Simulation summary

* RbBSe3 (P21/c): r2SCAN CBM effective mass 1.03 mₑ